DFT-PBEsol predicts that Ba2MgAsSb [Cmc21] (remark: without LO-TO splitting) has a top optical phonon of 251 cm-1.
DFT-PBEsol predicts that niobium tungsten silicide (Nb₂WSi₂) [No. 127] (remark: without LO-TO splitting) has a top optical phonon of 475 cm-1.
PET-OMat-S (machine-learned potential) gives tin mercury selenide (Sn₅HgSe₆) [No. 12] (remark: without LO-TO splitting) a top optical phonon of 131 cm-1.
SevenNet-0 (machine-learned potential) predicts that nickel copper germanide (Ni₂CuGe₄) [No. 166] (remark: without LO-TO splitting) has a top optical phonon of 246 cm-1.
DFT-PBEsol gives Ca₂LaAu₂ intermetallic [No. 127] (remark: without LO-TO splitting) a top optical phonon of 180 cm-1.
DFT-PBEsol predicts that Au2Ag6Sb [Immm] (remark: without LO-TO splitting) has a top optical phonon of 160 cm-1.
DFT-PBEsol predicts that cesium lead zinc sulfide (Cs₂PbZn₂S₄) [No. 12] (remark: without LO-TO splitting) has a top optical phonon of 314 cm-1.
DFT-PBEsol predicts that La₄N₂SSe₂ [No. 12] (remark: without LO-TO splitting) has a top optical phonon of 559 cm-1.
PET-OMAD-S (machine-learned potential) predicts that Nb3IrPt2 [P4/mmm] (remark: without LO-TO splitting) has a top optical phonon of 223 cm-1.
PET-MAD-S 1.6 (machine-learned potential) predicts that LaSc₂Ga₄ intermetallic [No. 71] (remark: without LO-TO splitting) has a top optical phonon of 219 cm-1.
DFT-PBEsol predicts that MgHgS2 [Pna21] (remark: without LO-TO splitting) has a top optical phonon of 349 cm-1.
DFT-PBEsol predicts that Zn4Al3 [P63/m] (remark: without LO-TO splitting) has a top optical phonon of 296 cm-1.
DFT-PBEsol gives BaMgAu2Zn2 [P-3m1] (remark: without LO-TO splitting) a top optical phonon of 218 cm-1.
PET-OMat-S (machine-learned potential) gives TiRuPtAl intermetallic [No. 99] (remark: without LO-TO splitting) a top optical phonon of 373 cm-1.
rVV10 gives ordered Hf₀.₂₅Zr₀.₂₅Ti₀.₅S₂ [No. 12] (remark: without LO-TO splitting) a top optical phonon of 339 cm-1.
PET-OMAD-S (machine-learned potential) predicts that Mg₅LaY₂ intermetallic [No. 139] (remark: without LO-TO splitting) has a top optical phonon of 218 cm-1.